Calculated properties

Li on Zr's site in Pb2ZrTiO6 (space group R3m) was studied in r2SCAN with HSE06 band edges (remark: the host's gap is unsure; the carriers probably lie mostly on the host's atoms), where its ε(-/3-) − E_v equals 0.55 eV and its E_c − ε(-/3-) equals 3.33 eV.
Within r2SCAN with HSE06 band edges, P replacing O (P_{O}) in cubic perovskite SrTiO3 (remark: a charge may not be stable; an unsure finite-size correction; the host's gap is unsure; this method missed its lab check) is found to have an ε(7+/5+) − E_v of 2.39 eV and an E_c − ε(7+/5+) of 0.94 eV.
Within HSE, the Si interstitial (Si_{i}) in Al7 B1 N8 (space group Cm, #8) (an ordered alloy) (remark: a lower state may be missing; the guest may have taken a host atom's site; the host's gap may be too narrow; not converged with the cell's size; this method missed its lab check) is found to have an ε(4+/2+) − E_v of 2.05 eV and an E_c − ε(4+/2+) of 3.00 eV.
Within HSE06 + a hydrogenic model with r2SCAN's band mass, Nb replacing In (Nb_{In}) in wurtzite InN (remark: an unsure finite-size correction; less sure for a partly filled d or f shell; this method missed its lab check) is found to have an ε(2+/+) − E_v of 0.66 eV, an E_c − ε(2+/+) of 0.02 eV, an ε(+/0) − E_v of 0.68 eV and an E_c − ε(+/0) of 0.00 eV.